Simulation summary

alpha-quartz silicon(IV) oxide (P3221, no. 154), substitutional Sn on the Si site complexed with H in an interstitial position (Sn_Si–H_i), charge state -1 by DFT (r2SCAN) → Bader effective charge of an individual O atom at a distance of 1.4 Å from the defect center -1.50 e, Bader effective charge of an individual O atom at a distance of 1.9 Å from the defect center -1.49 e, Bader effective charge of an individual O atom at a distance of 2.0 Å from the defect center -1.48 e, Bader effective charge of an individual O atom at a distance of 2.1 Å from the defect center -1.52 e, Bader effective charge of an individual Si atom at a distance of 2.8 Å from the defect center 3.22 e, mean Bader charge per atom for 2 Si atoms lying 3.2 Å from the defect center 3.21 e